Simulation summary

hydroxylated bixbyite In2O3(111), with 3.4 bridging OH per nm², Mo atom (in F5Mo; bonded to 5 F, and to O of the surface) of reacted MoF6 (split into F5MoO (with O from the slab, on In) and F (on In)), coverage 0.56 per nm² by r2SCAN ΔSCF on r2SCAN+rVV10 geometries (remark: not checked against measurements; other products may be lower; less sure for a transition metal in a compound) -> Mo 3d5/2 XPS shift due to initial-state effects, relative to Mo with 6 bonded F neighbors in MoF6 vapor -2.88 eV